First-principles data

With HSE, we obtain for K5O2Cl2 (C2/m) a calculated energy band gap of 0.0 eV. Calculations on tetragonal BaNiPdAs2 (I-4m2, #119) with HSE yield a calculated energy band gap of 0.0 eV. With r²SCAN+rVV10, we obtain for tetragonal MoSb (P4/nmm, #129) a calculated energy band gap of 0.0 eV. With HSE, we obtain for monoclinic C13H8N2OTe (C2, #5) a calculated energy band gap of 2.0 eV. With HSE, we obtain for orthorhombic Ba2AgO3 (Immm, #71) a calculated energy band gap of 1.2 eV. With GW (G0W0@HSE06), we obtain for orthorhombic Bi3ScO7 (C222_1, #20) a calculated energy band gap of 0.3 eV. With r²SCAN, we obtain for orthorhombic Hf2Ti3In (Pmc2_1, #26) a calculated energy band gap of 0.0 eV. With HSE, we obtain for hexagonal SrPuN2 (P6_3/mmc, #194) a calculated energy band gap of 1.2 eV. Calculations on tetragonal SrLa2Te4 (I-42d, #122) with HSE yield a calculated energy band gap of 1.9 eV. With HSE, we obtain for KTl3In2Br6 (C2/m) a calculated energy band gap of 2.6 eV. With HSE, we obtain for monoclinic K4AuHCl2 (P2/m, #10) a calculated energy band gap of 3.5 eV. Calculations on tetragonal Ba2V2O5 (P4/mmm, #123) with HSE yield a calculated energy band gap of 0.2 eV. With HSE, we obtain for triclinic Ce3PuN6 (P-1, #2) a calculated energy band gap of 1.9 eV. Calculations on NaLi2PO4 (Pnma) with GW (G0W0@r²SCAN) yield a calculated energy band gap of 9.2 eV. With r²SCAN+rVV10, we obtain for trigonal InHfS2 (P3m1, #156) a calculated energy band gap of 0.0 eV. Calculations on LiNiPt2O6 (C2/m) with r²SCAN+U yield a calculated energy band gap of 0.6 eV. With r²SCAN+U, we obtain for triclinic Na2CeNpCl8 (P-1, #2) a calculated energy band gap of 1.4 eV. Calculations on cubic perovskite RbCdF3 with HSE yield a calculated energy band gap of 5.2 eV. Calculations on orthorhombic HfVAs (Pnma, #62) with r²SCAN yield a calculated energy band gap of 0.0 eV. Calculations on Sb3TeI7 (P3m1) with r²SCAN+rVV10 yield a calculated energy band gap of 1.7 eV. With HSE, we obtain for triclinic CaFeV(P2O7)2 (P1, #1) a calculated energy band gap of 1.1 eV. Calculations on SnSiP3 (Pnma) with r²SCAN yield a calculated energy band gap of 0.0 eV. Calculations on C2H8MnN10 (P21) with r²SCAN+rVV10 yield a calculated energy band gap of 2.8 eV. Calculations on monoclinic ordered Sc3In1.5Al0.5 (P2_1/m, #11) with r²SCAN yield a calculated energy band gap of 0.0 eV. Calculations on orthorhombic LiSr2BiS4 (Imma, #74) with HSE yield a calculated energy band gap of 2.7 eV. Calculations on triclinic K4PdAs2S8 (P-1, #2) with HSE yield a calculated energy band gap of 2.7 eV. Calculations on monoclinic La4Ag3In2 (C2/m, #12) with r²SCAN yield a calculated energy band gap of 0.0 eV. With HSE, we obtain for BaAu2GeSe2S2 (C2) a calculated energy band gap of 1.4 eV. Calculations on trigonal CaTbInBr6 (P-31c, #163) with HSE (remark: 4f levels left out) yield a calculated energy band gap of 3.8 eV. Calculations on hexagonal NdMg2Cu9 (P6_3/mmc, #194) with r²SCAN (remark: 4f levels left out) yield a calculated energy band gap of 0.0 eV. Calculations on tetragonal La2O2Te (I4/mmm, #139) with GW (G0W0@r²SCAN) yield a calculated energy band gap of 3.4 eV. Calculations on monoclinic Mg5NiO6 (C2/m, #12) with HSE yield a calculated energy band gap of 5.6 eV.